When B2 AlPd (Pm-3m) is calculated with RPBE + Boltzmann transport (remark: the same calculation in r2SCAN missed its lab check), the electron mean free path at 295 K, ρλ/ρph is 9.89 nm and the current-weighted average mean free path of electrons at 295 K is 12.7 nm.